Calculated properties

[r2SCAN+rVV10] a 2-atom Zn cluster on Ru(0001), lowest heaped or upright form (remark: the program warned about an electronic state): smallest Zn-Zn separation within the cluster = 2.46 Å, nearest-neighbor distance to a surface Ru atom = 2.55 Å, sum of the Bader charges of the cluster atoms = 0.33 e, Hirshfeld net spin population N↑ − N↓ of the cluster = 0.0 μB, energy to detach the cluster from the support with its shape held frozen (positive if bound) = 2.82 eV
[r2SCAN+rVV10] Zn3 cluster adsorbed on clean AlN(10-10), energetically best mounded or standing shape: smallest Zn-Zn separation within the cluster = 2.49 Å, nearest-neighbor distance to a surface N atom = 2.07 Å, sum of the Bader charges of the cluster atoms = -0.03 e, Hirshfeld net spin population N↑ − N↓ of the cluster = 0.0 μB, energy to detach the cluster from the support with its shape held frozen (positive if bound) = 2.71 eV
[r2SCAN+rVV10] Zn cluster with 5 atoms on H-covered Si(111), at one H per top Si atom, lowest-energy flat-lying configuration (remark: the flat form isn't level): smallest Zn-Zn separation within the cluster = 2.53 Å, nearest-neighbor distance to a surface H atom = 2.15 Å, sum of the Bader charges of the cluster atoms = 0.28 e, Hirshfeld net spin population N↑ − N↓ of the cluster = 0.0 μB, energy to detach the cluster from the support with its shape held frozen (positive if bound) = 1.05 eV
[r2SCAN+rVV10] monolayer WSe2 with an adsorbed Zn_6 cluster, lowest-energy flat-lying configuration: smallest Zn-Zn separation within the cluster = 2.53 Å, nearest-neighbor distance to a surface Se atom = 3.06 Å, sum of the Bader charges of the cluster atoms = 0.35 e, Hirshfeld net spin population N↑ − N↓ of the cluster = 0.0 μB, energy to detach the cluster from the support with its shape held frozen (positive if bound) = 1.81 eV